Boltzmann equation in PET-MAD (on a structure that the potential relaxed and DFT didn't) predicts that trigonal SrZn2N2 (P-3m1) (temperature: 300, grain: 50) has a phonon mean free path at 50% cumulative lattice thermal conductivity at 300 K (BTE, machine-learning potential) of 27.1 nm and a mean phonon thermal conductivity κph at 300 K and 50 nm grain size from the Boltzmann transport equation with a machine-learned interatomic potential of 5.4 W m⁻¹ K⁻¹.

Boltzmann equation in PET-MAD (on a structure that the potential relaxed and DFT didn't) predicts that scheelite-type SrZnF4 (temperature: 300) has a phonon mean free path at 50% cumulative lattice thermal conductivity at 300 K (BTE, machine-learning potential) of 3.2 nm.